DFT results

Task: estimate the r2SCAN result for Ag2Co2TeO6 (C2/m) (remark: doubtful).
Answer: c 6.320 Å